{"compound": "Ba2CuS3", "space_group": "Immm", "method": "PBEsol", "DOS near EF (about ±0.2 eV) [states/eV per atom]": 0.111}
{"compound": "HfIn4Ta", "space_group": "P4/mmm", "method": "BLYP", "DOS near EF (about ±0.2 eV) [states/eV per atom]": 0.526}
{"compound": "C3Nb3Ta2Ti", "space_group": "R3", "method": "vdW-DF3-opt1", "DOS near EF (about ±0.2 eV) [states/eV per atom]": 0.596}
{"compound": "AgLaSnSr", "space_group": "F-43m", "method": "r²SCAN", "DOS near EF (about ±0.2 eV) [states/eV per atom]": 0.445, "average Fermi velocity [10⁵ m/s]": 3.510}
{"compound": "Mo2ReSSe5", "space_group": "Cm", "system": "-0.8% biaxial strain in the (001) plane", "method": "HSE06+D3(BJ)", "DOS near EF (about ±0.2 eV) [states/eV per atom]": 0.298, "ΔE vs. the undeformed cell [meV per atom]": 1.464, "mean biaxial stress (tension positive) [GPa]": -1.676}
{"compound": "WC-type NNb", "space_group": "P-6m2", "system": "-1% biaxial strain in the (10-10) plane", "method": "r²SCAN", "DOS near EF (about ±0.2 eV) [states/eV per atom]": 0.091, "ΔE vs. the undeformed cell [meV per atom]": 5.108, "mean biaxial stress (tension positive) [GPa]": -7.661}
{"compound": "AsZr2", "space_group": "I4/mmm", "system": "at 4 GPa", "method": "PBEsol", "DOS near EF (about ±0.2 eV) [states/eV per atom]": 0.572}
{"compound": "BaN3Re", "space_group": "Cmcm", "system": "on the lattice of BaMnN3", "method": "PBEsol", "DOS near EF (about ±0.2 eV) [states/eV per atom]": 0.270}
{"compound": "V4WZr", "space_group": "F-43m", "method": "HSE06", "DOS near EF (about ±0.2 eV) [states/eV per atom]": 1.127, "elastic stiffness coefficient c11 [GPa]": 172.1, "elastic stiffness coefficient c12 [GPa]": 225.2, "elastic stiffness coefficient c44 [GPa]": 27.21}
{"compound": "SiTeY2", "space_group": "P4/mmm", "method": "r2SCAN+SOC", "DOS near EF (about ±0.2 eV) [states/eV per atom]": 0.222, "average Fermi velocity [10⁵ m/s]": 5.091}
{"compound": "GePW2", "space_group": "P4mm", "method": "PBEsol", "DOS near EF (about ±0.2 eV) [states/eV per atom]": 0.320, "average Fermi velocity [10⁵ m/s]": 5.530, "GH [GPa]": 155.2, "modulus of elasticity (Hill average) [GPa]": 381.0, "elastic stiffness coefficient c11 [GPa]": 397.2, "elastic stiffness coefficient c12 [GPa]": 178.8}
{"compound": "AlHfIr2Y", "space_group": "I-4m2", "method": "r2SCAN+rVV10", "DOS near EF (about ±0.2 eV) [states/eV per atom]": 0.644}
{"compound": "GeS", "space_group": "Cmcm", "method": "vdW-DF-C09", "DOS near EF (about ±0.2 eV) [states/eV per atom]": 0.090}
{"compound": "Al2NbTi", "space_group": "Fm-3m", "method": "PBEsol", "remark": "doubtful", "DOS near EF (about ±0.2 eV) [states/eV per atom]": 1.016}
{"compound": "MoNb", "space_group": "Fd-3m", "method": "HSEsol", "remark": "doubtful", "DOS near EF (about ±0.2 eV) [states/eV per atom]": 0.573, "average Fermi velocity [10⁵ m/s]": 8.675}
{"compound": "AgMo5RuTi", "space_group": "Pmm2", "method": "PBEsol", "DOS near EF (about ±0.2 eV) [states/eV per atom]": 0.954, "GH [GPa]": 81.44, "modulus of elasticity (Hill average) [GPa]": 219.8, "Poisson's ratio (Voigt–Reuss–Hill average)": 0.349, "polycrystalline longitudinal sound velocity [km/s]": 5.929, "polycrystalline transverse sound velocity [km/s]": 2.852}
{"compound": "B1 SeZn", "system": "+1% biaxial strain in the (001) plane", "method": "LDA", "DOS near EF (about ±0.2 eV) [states/eV per atom]": 0.356, "average Fermi velocity [10⁵ m/s]": 5.089, "ΔE vs. the undeformed cell [meV per atom]": 1.810, "mean biaxial stress (tension positive) [GPa]": 1.588}
{"compound": "HfZr4", "space_group": "Immm", "system": "+1% biaxial strain in the (010) plane", "method": "PBEsol", "DOS near EF (about ±0.2 eV) [states/eV per atom]": 0.912, "ΔE vs. the undeformed cell [meV per atom]": 2.769, "mean biaxial stress (tension positive) [GPa]": 1.942}
{"compound": "HfTaNbC3", "space_group": "P3m1", "system": "+2.4% biaxial strain in the (11-20) plane, other dimensions held", "method": "PBEsol", "DOS near EF (about ±0.2 eV) [states/eV per atom]": 0.304, "free-carrier plasma energy averaged over all directions [eV]": 5.579, "direction-averaged ρλ [10⁻¹⁶ Ω m²]": 11.35, "mean biaxial stress (tension positive) [GPa]": 15.84}
{"compound": "BaIrSiO6", "space_group": "P312", "system": "-1% uniaxial strain along [11-20]", "method": "optB86b-vdW", "DOS near EF (about ±0.2 eV) [states/eV per atom]": 0.649, "spin polarisation in the vicinity of the Fermi level [%]": 28.43, "largest atomic spin magnetic moment [μB]": 0.769}
{"compound": "RuCu", "space_group": "Pmma", "method": "mBEEF", "remark": "doubtful", "DOS near EF (about ±0.2 eV) [states/eV per atom]": 0.898, "average Fermi velocity [10⁵ m/s]": 3.148}
{"compound": "Y3Au2In", "space_group": "P4/mmm", "method": "r2SCAN+SOC", "DOS near EF (about ±0.2 eV) [states/eV per atom]": 0.554}
{"compound": "In3Te4", "space_group": "R-3m", "system": "-0.5% biaxial strain in the (0001) plane", "method": "rVV10", "DOS near EF (about ±0.2 eV) [states/eV per atom]": 0.272, "ΔE vs. the undeformed cell [meV per atom]": 0.295, "mean biaxial stress (tension positive) [GPa]": -0.312}
{"compound": "AlSnY6", "space_group": "P4/mmm", "method": "HSE06", "DOS near EF (about ±0.2 eV) [states/eV per atom]": 1.137}